compound & space group & functional & result \\
\hline
ReGd$_2$C$_2$ & Pnma, no. 62 & r2SCAN meta-GGA & distance between the nearest rhenium and carbon atoms 1.91 Å; distance between the nearest gadolinium and carbon atoms 2.53 Å \\
ZnNb$_3$C & Cmcm, no. 63 & r2SCAN meta-GGA & mean Bader atomic volume of niobium 15.2 Å^3; mean Bader atomic volume of zinc 17.2 Å^3; mean Bader atomic volume of carbon 11.4 Å^3 \\